Computed values

When Pt5ZnAl2 (Cmmm) is calculated with MS1, the density of states within about 0.4 eV of the Fermi level is 0.200 states/eV per atom.

We ran DFT-r2SCAN on Li substituting for Ag in NbAgIn2 (P4/mmm) (1 in 8) and found that its density of states within about 0.4 eV of the Fermi level is 0.315 states/eV per atom.

We ran vdW-DF3-opt2 on a neutral germanium vacancy (next to 2 Hf, 3 Pd and 4 Sc) in Sc2HfPd3Ge3 (Amm2) (supercell of 36 atoms) and found that its density of states within about 0.4 eV of the Fermi level is 0.572 states/eV per atom.

When an yttrium substitutional on scandium in Sc2SbBi (P6_3/mmc) (1 out of 16) is calculated with DFT-HSE06 (remark: doubtful), the density of states within about 0.4 eV of the Fermi level is 0.131 states/eV per atom.

When a neutral La-on-Sr antisite in Sr2Ca3LaTe6 (C2/m) (36-atom cell) is calculated with WC, the density of states within about 0.4 eV of the Fermi level is 0.331 states/eV per atom.

We ran DFT (LDA) on Ti2NbCo3 (Imma) and found that its density of states within about 0.4 eV of the Fermi level is 0.867 states/eV per atom.

We ran DFT-r2SCAN on a neutral magnesium-on-gold antisite in Mg2AuAg (P4/mmm) (supercell of 32 atoms) and found that its density of states within about 0.4 eV of the Fermi level is 0.277 states/eV per atom.

When a calcium substitutional on yttrium (next to 1 Sc, 8 Y and 4 Zn) in Y2ScZn (P4mm) (1 out of 16) is calculated with HISS, the density of states within about 0.4 eV of the Fermi level is 0.801 states/eV per atom.